AgAcOSe (P4/nmm) | r²SCAN | electron mass m* in the basal (ab) plane 0.23 m0 | conduction-band effective mass along c 0.29 m0
PtAuIn intermetallic (Pmc21) | r²SCAN | density of states at the Fermi level with spin-orbit coupling 0.30 per eV per atom
Fr2YbAgBr6 (francium ytterbium silver bromide) (Fm-3m) | HSE06 | highest Yb on-site moment magnitude within atom-centered spheres 0.97 Bohr magnetons
MgBeTe2 (I-42d) | r2SCAN+rVV10 | average QTAIM charge of Mg 1.60 e | average QTAIM charge of Be 1.56 e | average QTAIM charge of Te -1.58 e
Hf2ZnGe2 (hafnium zinc germanide) (C2/m) | r²SCAN | calculated SOC-corrected band gap 0.00 eV
CaLa4Zn5 intermetallic (P4/mmm) | r²SCAN | formation energy per atom -0.31 eV per atom
Y3AlTiS7 (P63) | r²SCAN | mean Bader basin volume V_Bader of Y 14.7 Å³ | mean Bader basin volume V_Bader of Al 4.9 Å³ | mean Bader basin volume V_Bader of Ti 10.3 Å³ | mean Bader basin volume V_Bader of S 27.1 Å³
La2Pt3AgSn4 intermetallic (P-4m2) | r²SCAN | Pt–Sn nearest-neighbor distance 2.62 angstrom | Ag–Sn nearest-neighbor distance 2.72 angstrom | La–Sn nearest-neighbor distance 3.48 angstrom
LiCaInN2 (lithium calcium indium nitride) (P21/c) | r²SCAN | Li–N nearest-neighbor distance 2.04 angstrom | In–N nearest-neighbor distance 2.15 angstrom | Ca–N nearest-neighbor distance 2.43 angstrom
NaBa2Cu3S5 (sodium barium copper sulfide) (C2/m) | r²SCAN | m_h* (∥ b) 1.1 m0 | m_h* along a 1.1 m0
Mg6PdCu intermetallic (I4/mmm) | r²SCAN | principal EFG component V_zz at the Pd site 0.80 ×10²¹ V/m² | asymmetry parameter η of the Pd EFG tensor 0.00 | Pd quadrupolar coupling constant C_Q (absolute value) 12.8 MHz | highest pure quadrupole resonance frequency of palladium 3.84 MHz | principal EFG component V_zz at the Cu site 1.29 ×10²¹ V/m² | asymmetry parameter η of the Cu EFG tensor 0.00
KSrYCl6 (potassium strontium yttrium chloride) (P-31c) | r2SCAN+rVV10 | volume 31.8 Å3/atom